AgCu2Se2 (space group P-3m1)
functional: r2SCAN+rVV10
layer height h from lowest to highest nucleus: 4.15 Å
bulk interlayer spacing: 7.26 Å
distance of closest approach between atoms of different layers: 3.68 Å